DFT results

CuS (copper(II) sulfide) (Fm-3m) was studied in PBEsol+DMFT, where its theoretical band-gap energy equals 0.0 eV.
MoPt2Zn (P4/mmm) was studied in AM05, where its theoretical band-gap energy equals 0.0 eV.
YAuSi (P63mc) was studied in HSE06, where its formation energy per atom equals -0.9 eV per atom.
Within r²SCAN, AlB2N3 (I-4m2) (at 12 GPa) (remark: without LO-TO splitting) is found to have a top zone-centre optical mode of 1164 cm-1.
CsKTl2Pb2 (P4mm) was studied in SevenNet-0 (machine-learned potential), where its B0 equals 7 GPa.
Within r²SCAN, TlAlPAs (P-4m2) (remark: without LO-TO splitting) is found to have a top zone-centre optical mode of 396 cm-1.
Within TASK, KAuTe2 (P4/mbm) is found to have an average electron effective mass of 0.65 m_0.
WAuNi2 (I-4m2) was studied in HSE06 (remark: without LO-TO splitting), where its top zone-centre optical mode equals 252 cm-1.
Within PET-OMat-S (machine-learned potential), ZrV5Sn2 (P-4m2) (remark: without LO-TO splitting) is found to have a top zone-centre optical mode of 281 cm-1.
BaMgGeSe4 (P4/nbm) was studied in PET-OMAD-S+D3(BJ) (machine-learned potential), where its B0 equals 28 GPa.
Within PET-OMat-S (machine-learned potential), Tl3TaSe4 (thallium tantalum selenide) (I-43m) is found to have a softest optical mode frequency at q = 0 (negative if unstable) of 22.64 cm-1.
Within PBEsol, Heusler HfCo2Ga is found to have a formation energy per atom of -0.5 eV per atom.
Within r²SCAN, YScIn2N4 (R-3m) is found to have a formation energy per atom of -1.0 eV per atom.
Within rVV10, ICl (Cm) is found to have a lattice constant a of 8.792 Å, a b of 7.003 Å, a c of 6.221 Å, a mass per unit volume of 3.653 g/cc, an average nearest-neighbour interatomic distance of 2.546 Å and a mean nearest-neighbour distance of I of 2.546 Å. Measurements on ICl (β, P21/c) find a density of 3.66 g/cm³ (273 K).
Ru3As7P5 (P1) (uniaxial [010] strain of +2%) was studied in PBEsol, where its cell volume per atom equals 17 Å^3/atom.
PbCdSe2 (R-3m) was studied in PET-MAD-S 1.6 (machine-learned potential), where its Voigt–Reuss–Hill shear modulus equals 23.69 GPa, its Young's modulus E in the Hill approximation equals 62.50 GPa, its elastic stiffness constant C11 equals 86.51 GPa, its elastic stiffness constant C12 equals 44.22 GPa, its elastic stiffness constant C13 equals 42.86 GPa and its elastic stiffness constant C33 equals 85.25 GPa.
Sr6Ag3AlSn2 (C2) (uniaxial [001] strain of -1%) was studied in PBEsol, where its electronic density of states near the Fermi level (within about 0.4 eV) equals 0.695 states/eV per atom, its E(ε) − E(0) equals 0.378 meV per atom and its uniaxial stress (tension positive) equals -0.456 GPa.
Within LDA, TiW (P4/nmm) is found to have a cell volume per atom of 15 Å^3/atom.
Within HSEsol, GaAl2P3 (P3m1) (under an applied pressure of 1 GPa) is found to have a theoretical band-gap energy of 2.1 eV.
BaCoO2 (Cmcm) was studied in MACE-MPA-0 (machine-learned potential) (remark: doubtful: it relaxed to a cell whose proportions differ from the given one's by over 8%), where its B0 equals 67 GPa.
Hf2S (dihafnium sulfide) (P63/mmc) (under biaxial strain of +0.75% in the (0001) plane) was studied in r²SCAN (remark: without LO-TO splitting), where its top zone-centre optical mode equals 314 cm-1.
SnGe2C (R3m) (under biaxial strain of -1% in the (0001) plane) was studied in PET-OMAD-S (machine-learned potential), where its E(ε) − E(0) equals 2.357 meV per atom and its direction-averaged in-plane stress σip (positive for tension) equals -1.988 GPa.
SrCu2GeS3Se (P1) was studied in MS0, where its mh* (harmonic average over directions) equals 1.135 m_0.
Within LDA, Na2CaCl4 (Cmmm) is found to have a transverse acoustic velocity vT in polycrystalline form of 2.357 km/s and an elastic-constant Debye temperature TD of 273.2 K.